Simulation summary

Crystal & Space group & System & Theory & Remark & Result \\
\hline
low-density amorphous InGaZnO$_4$ (5.53 g/cm³) & - & O atom (bonded to 1 In, 1 Ga and 1 Zn; 2.65 Å from the defect) at interstitial H (charge -1; as a hydroxyl; nearest metals Zn at 2.4 Å, In at 2.5 Å, In at 2.5 Å, In at 2.6 Å and Ga at 2.9 Å) & r2SCAN meta-GGA & such values missed their lab check; a learned potential made the glass; it may ionize in a larger cell; metals trap two of the electrons, and in HSE06 such forms are almost never as stable as charge +1 & ¹⁷O quadrupolar coupling constant C_Q 4.18 MHz; asymmetry parameter η of the electric field gradient tensor 0.29 \\
O$_2$ on Rh(111) with 11.9 preadsorbed O atoms per nm² & - & A = 1.01 nm² & RPBE//rev-vdW-DF2 & the same calculation in rev-vdW-DF2 missed its lab check on clean surfaces; an adsorbed state may be short-lived & coverage-induced change in adsorption energy from the clean surface (positive if weaker) 1.47 eV \\
TiZrPb$_2$O$_6$ & R3m, #160 & substitutional Mo on the Pb site, Wyckoff 3a site, 9-fold coordinated by O, mean neighbour distance 2.77 Å & DD-RSH-CAM & - & shortest Mo–O bond length, q = +4 1.64 Å; Mo dopant offset from the lattice site at q = +4 1.09 Å; shortest Mo–O bond length, q = +3 1.64 Å; Mo dopant offset from the lattice site at q = +3 0.98 Å; shortest Mo–O bond length, q = +1 1.94 Å; Mo dopant offset from the lattice site at q = +1 0.73 Å \\
the reaction Mo(C6H6)2* → Mo(cyclo[CCHCHCHCHCH])(C6H6)* + H* on Mo(110) precovered with 4.6 O per nm² & - & 1.75 nm² cell & optB88-vdW//rev-vdW-DF2 & the same calculation in rev-vdW-DF2 missed its lab check on clean surfaces' barriers; any barrier to entering the layer is left out & E$_a$,app (from the gas-phase reactant) -0.99 eV \\
reaction Mo(N(CH3)2)4* + H* → Mo(N(CH3)2)3* + HN(CH3)2* on Si-terminated Mo3Si(110) & - & - & harmonic transition-state theory on optB88-vdW//rev-vdW-DF2 & the same calculation in rev-vdW-DF2 missed its lab check on barriers; an adsorbed state has a lower form, perhaps behind a barrier; the program warned about an electronic state; only an estimate, as no saddle converged & 200 °C forward rate constant per site at unit coverages, log10(k/s⁻¹) 2.9; 300 °C forward rate constant per site at unit coverages, log10(k/s⁻¹) 4.8; 400 °C forward rate constant per site at unit coverages, log10(k/s⁻¹) 6.2 \\
a-SiO$_2$ (4.1 OH/nm²) & - & reaction OH* + EtOH → OEt* + H2O (EtOH = ethanol), supercell area of 1.45 nm² & r²SCAN+rVV10 & not checked against measurements; one patch of a glass that a learned potential made; the gaseous product is hardly bound there; the slab has a lower form & reaction energy from the separated reactants to the adsorbed products -0.18 eV \\
gas-phase reaction ZrCl4(NHMe2) → ZrCl4 + HNMe2 & - & - & PBE0-D3(BJ) & - & R(Zr-N_LG) in the reactant, LG = leaving group 2.447 Å; overall Wiberg-Mayer bond order between the leaving ligand and the rest of the complex 0.31; relaxed bond force constant k$_{relaxed}$ for the bond that dissociates 79 N/m; q$_{Bader}$(leaving ligand) in the reactant 0.08 e; D$_e$ (frozen fragment geometries) 147 kJ/mol \\
a-HfO$_2$ (6.7 OH/nm²) & - & reaction [C2H3O2]* + Ru(tmm)(CO)3 → [C2H3O2]Ru(tmm)(CO)2* + CO (Ru(tmm)(CO)3 = tricarbonyl(trimethylenemethane)ruthenium) at a full inhibitor layer of acetic acid (bound by AcOH + OH* → C2H3O2* + H2O; 6.7 per nm²), supercell area of 1.19 nm² & r²SCAN+rVV10 & an unconfirmed saddle; one patch of a glass that a learned potential made & partial charge of the reacting O atom at the transition state from Bader analysis -1.24 e; partial charge of the reacting Ru atom at the transition state from Bader analysis 0.92 e; partial charge of the reacting C atom at the transition state from Bader analysis 1.13 e \\